{"compound": "Y7Zn3", "space_group": "Amm2", "method": "r2SCAN meta-GGA", "bulk modulus B [GPa]": 48}
{"compound": "orthorhombic Li4SrBr6", "space_group": "Cmcm", "method": "r2SCAN meta-GGA", "me* (DOS) [mₑ]": 1.4, "effective density of states in the conduction band at 300 K [per cm³]": 4e+19, "energy of the next conduction band above the lowest one [eV]": 0.00, "effective mass (holes) [mₑ]": 3.1, "valence-band density-of-states effective mass [mₑ]": 4.8, "valence band effective density of states Nv at 300 K [per cm³]": 2.6e+20}
{"compound": "monoclinic La2PdZn", "space_group": "P21/m", "method": "r2SCAN meta-GGA", "CIELAB lightness": 79, "colour parameter a*": 0.00, "yellowness (b*)": 13, "CIELAB chroma": 13}
{"compound": "tetragonal TaNi2Ir", "space_group": "P4/mmm", "method": "r2SCAN meta-GGA", "Ta 5d partial density of states at the Fermi level per eV per Ta atom": 0.23, "Ni 3d partial density of states at the Fermi level per eV per Ni atom": 0.16, "Ir 5d partial density of states at the Fermi level per eV per Ir atom": 0.10}
{"compound": "Sc3NiIn5", "space_group": "P-62m", "method": "r2SCAN meta-GGA", "number of 3d electrons per scandium atom in filled states": 1.8, "centroid of the occupied Sc 3d PDOS (EF = 0) [eV]": -1.65, "number of 3d electrons per nickel atom in filled states": 8.9, "centroid of the occupied Ni 3d PDOS (EF = 0) [eV]": -2.02, "number of 5s electrons per indium atom in filled states": 1.1, "centroid of the occupied In 5s PDOS (EF = 0) [eV]": -6.34}
{"compound": "orthorhombic Sc7S", "space_group": "Cmcm", "method": "r2SCAN meta-GGA", "ρ × λ (worst axis) [×10⁻¹⁶ Ω m²]": 158, "charge-current spin polarization Pj [%]": 41}
{"compound": "SeS2", "space_group": "C2", "method": "r2SCAN+rVV10", "me* [mₑ]": 0.44}
{"compound": "orthorhombic Ti2NbN3", "space_group": "Immm", "method": "r2SCAN meta-GGA", "mean Bader atomic volume of titanium [Å3]": 7.8, "mean Bader atomic volume of niobium [Å3]": 10.8, "mean Bader atomic volume of nitrogen [Å3]": 11.0}
{"compound": "tetragonal BaMnNiP2", "space_group": "I-4m2", "method": "r2SCAN meta-GGA", "computed E_CBM − E_VBM in the gapped spin channel [eV]": 0.29}
{"compound": "Cu3Co(PO4)4", "space_group": "Pm", "method": "r2SCAN+U", "mean Bader atomic volume of copper [Å3]": 10.0, "mean Bader atomic volume of cobalt [Å3]": 8.4, "mean Bader atomic volume of phosphorus [Å3]": 2.8, "mean Bader atomic volume of oxygen [Å3]": 14.9}
{"compound": "trigonal CsNaIrCl6", "space_group": "P312", "method": "r2SCAN+rVV10", "basal-plane hole effective mass [mₑ]": 7.3, "hole effective mass along [001] [mₑ]": 34}
{"compound": "rhombohedral Ba3CaRhO6", "space_group": "R-3c", "method": "r2SCAN meta-GGA", "modulus of elasticity in shear [GPa]": 50.9, "modulus of elasticity [GPa]": 131, "Poisson's ratio": 0.29, "density ρ [g/cm³]": 6.10, "bulk modulus (K) [GPa]": 103, "universal anisotropy": 0.14}